First-principles data

When ZrTiSi2O8 (space group Cm) is calculated with PBEsol+DMFT, the largest lasting moment of a d shell in the paramagnet is 0.049 μB and the largest instantaneous moment of a d shell is 1.173 μB.